DFT results

1. initially bare rutile TiO2(110) surface at HBr coverage of 5.2 nm⁻², periodic surface cell, 1.15 nm² in area: r²SCAN+rVV10 (remark: a rebuilt layer, which a real surface needn't reach; from a provisional projection; sensitive to the slab's thickness) post-modification mean ICOHP of surviving back bonds to Ti at surface O bonded to 1 added H -3.99 eV